Calculations on a Si-on-C antisite defect in zinc-blende SiC (polytype 3C, defect charge +1, total spin 1/2, point group close to Cs) with r2SCAN on HSE06 geometries yield a total net spin on carbon atoms of 0.57 electrons and a total net spin on silicon atoms of 0.43 electrons.